## zinc blende SiGe in F-43m, #216, (P_Ge–V_Si) defect complex, an ordered alloy, charge -2, spin 1/2, about Cs symmetry, nucleus: Ge with 3 Si at 2.42 to 2.47 Å, with the most spin, mean of 2 alike
DD-PBE0 on HSE06 geometries results
remark: the isotropic part lacks core polarization
isotropic ⁷³Ge hyperfine constant: -187 MHz
⁷³Ge dipolar hyperfine constant T (A∥ = a_iso + 2T): -6.99 MHz